First-principles data

With SCAN, we obtain for La1 P2 Sn1 (P4/mmm, No. 123) (remark: doubtful: the cell and its end members may not have kept one structure) an energy of mixing from SnP and LaP in the Fm-3m structure of 145.3 meV/atom.